compound & space group & case & theory & remark & ²⁹Si Fermi contact term [MHz] & ²⁹Si dipolar hyperfine coupling T (A∥ = a_iso + 2T) [MHz] \\
\hline
diamond cubic Si & Fd-3m, #227 & substitutional Re atom (Re_Si), charge +1, spin 1, about Td symmetry, nucleus: Si with 4 Si at 2.35 to 2.36 Å, 4.54 Å from the atom with the most spin, mean of 12 alike & HSE06 hybrid DFT & a mean over unlike nuclei or directions; the isotropic part lacks core polarization & 0.91 & -0.19 \\